Calculated properties

With DFT-PBEsol, we obtain for CaTi$_{2}$O$_{5}$ [C2] a hole mass (harmonic mean over directions) of 4.827 m_e.